Within PET-OMAD-S (machine-learned potential), HfSiC₂ (space group P3m1, trigonal) is found to have a single-crystal elastic constant C44 of 34.82 GPa, a Poisson's ratio (Voigt–Reuss–Hill average) of 0.354, a longitudinal sound velocity v_l (polycrystalline) of 5.693 km s⁻¹, a polycrystalline transverse sound velocity of 2.708 km s⁻¹ and a Debye temperature Θ_D from the average sound velocity of 385.4 K.